Calculated properties

Crystal  Space group  Theory  Result
La4N3  #221  PBEsol  minimum optical phonon frequency ω_min at the Γ point (imaginary modes negative) 96.85 1/cm; λ_ep 0.597; electronic mean free path at T = 300 K 4.240 nm
C2HgN2  #122  HSE06+D3(BJ)  minimum optical phonon frequency ω_min at the Γ point (imaginary modes negative) 34.82 1/cm